Task: estimate the harmonic transition-state theory on optB88-vdW//rev-vdW-DF2 result for HCOOH* dissociation to HCOO* + H* on CH3/Ru(0001) with 5.9 CH3 species/nm² (slab area 1.02 × 10⁻¹⁴ cm² per cell) (remark: the same calculation in rev-vdW-DF2 missed its lab check on clean surfaces' barriers).
Answer: log10 of the forward rate constant in s⁻¹ at 200 °C 12.8, log10 of the forward rate constant in s⁻¹ at 300 °C 12.9, log10 of the forward rate constant in s⁻¹ at 400 °C 12.9 and log10(k_rev/s⁻¹) at 300 °C, per site at unit coverages 0.9